Calculated properties

formula	case	theory	remark	BE(Al 2p3/2) relative to E_vac of the surface prior to adsorption (single-line experimental calibration) [eV]
bare (0001) surface of α-Al2O3	surface Al atom (bonded to 3 O, and to S of the adsorbate; 0.3 Å above the adsorbate-free surface's top heavy atom) beside intact adsorbed H2S, coverage 0.73 × 10¹⁴ cm⁻²	PBEsol ΔSCF on r2SCAN+rVV10 geometries	its lab check passed, but had no case like this; its calibration, in a metal, may not carry over; at best metastable, as a reacted form is lower	78.48